Calculated properties

When K2BeO2 (potassium beryllium oxide) (space group P2_1/c, #14) is calculated with DFT-PBEsol, the shortest distance between two atoms is 1.496 Å. When BiVO4 (bismuth vanadium oxide) (space group C2, #5) is calculated with DFT-r2SCAN, the shortest distance between two atoms is 1.688 Å.